Formula & Symmetry & Functional & Calculated energy band gap [eV] \\
\hline
CrOF & No. 59 & r²SCAN+U+rVV10 & 2.4 \\